Computed values

DFT (PBEsol) run on Ag3TaSe2Te2 in Cmm2, #35, neutral Te monovacancy (V_Te), 32-atom supercell finished: calculated largest gap near E_F = 1.263 eV, calculated gap between the highest occupied and lowest unoccupied levels = 1.263 eV